Calculated properties

HSEsol predicts that tetragonal AgO$_2$Sr (space group P4/mmm) has a DOS within ~0.4 eV of E$_F$ of 0.126 states/eV per atom. DFT-HSE06 gives a cadmium dopant on a zinc site (Cd$_\text{Zn}$) in tetragonal Pd$_4$Si$_3$Y$_2$Zn (space group P-4m2) (substitution level 1/4) (remark: doubtful: it includes the strain energy of another functional's geometry) a substitution energy of 0.79 eV. SCAN+rVV10 gives Ta4Cr (space group I4/m) a DOS within ~0.2 eV of E$_F$ of 1.088 states/eV per atom. DFT-r2SCAN gives In substituting for Sr in Sr4GeS5 (space group I4) (1 in 16) a total spin moment per cell of 1 Bohr magnetons and a maximum atom-resolved spin moment of 0.286 Bohr magnetons. DFT-r2SCAN predicts that a phosphorus dopant on a carbon site (P$_\text{C}$) in orthorhombic Al$_4$CO$_4$ (aluminium tetraoxycarbide) (space group Cmc2$_1$) (substitution level 1/6) has a calculated widest DOS gap near the Fermi level E$_F$ of 4.103 eV and a calculated energy gap between occupied and unoccupied states of 0.000 eV. PET-OMat-S (machine-learned potential) gives the (110) surface of tetragonal AlPtRuTi (space group P4mm) (11.1-Å-thick slab) a surface energy of 1.55 J/m2. r2SCAN+D3(BJ) gives In substituting for Ga in CaRh2GaSi (space group I4mm) (1 in 5) a substitution energy of 0.91 eV. DFT-r2SCAN gives a silicon dopant on a germanium site (Si$_\text{Ge}$) in hexagonal AsGeLa$_2$Ni$_2$ (space group P-6m2) (substitution level 1/4) a substitution energy of 0.05 eV. DFT-HSE06 gives a neutral rubidium vacancy defect (Vac$_\text{Rb}$) in monoclinic Ag$_2$CsHfRbSe$_4$ (space group P2) (36-atom supercell) a calculated widest DOS gap near the Fermi level E$_F$ of 2.631 eV and a calculated energy gap between occupied and unoccupied states of 0.000 eV. PET-MAD-S 1.6 (machine-learned potential) predicts that tetragonal Bi$_2$Cd$_2$NaRb (space group P4mm) has a mean atomic volume of 34.0 A^3/atom. rVV10 gives a free-standing 2D crystal of monoclinic Pt$_2$SSe$_3$ (space group P2$_1$/m) (2L) an E$_{vac}$ − E$_{CBM}$ of 4.90 eV. DFT-PBEsol gives a neutral Pd vacancy (site 2 of 3) in Pd3NiSi4 (space group Pm) (32-atom cell, from the pure elements) a ΔE$_f$ of 2.43 eV. r2SCAN+D3(BJ)-ATM predicts that Sb substituting for Cd (site 5 of 5) in Cd5Zn3S6Te2 (space group R3m) (1 in 15) has a total spin moment per cell of 1 Bohr magnetons and a maximum atom-resolved spin moment of 0.317 Bohr magnetons. DFT-HSE06 predicts that the (10-10) surface of trigonal CN$_2$Nb$_2$Zr (space group P-3m1) (10.9-Å-thick slab) (remark: doubtful: it includes the strain energy of another functional's geometry) has a surface energy of 2.27 J/m2. DFT-r2SCAN predicts that tetragonal Br$_2$Cl$_4$Rb$_2$Ti (space group I4/mmm) (remark: doubtful) has a CBM effective mass of 2.42 m_e. DFT-PBEsol gives a tin dopant on an indium site (Sn$_\text{In}$) (9-fold site) in tetragonal AgIn$_5$ (space group I4/mcm) (substitution level 1/20) (remark: doubtful) a substitution energy of 0.08 eV.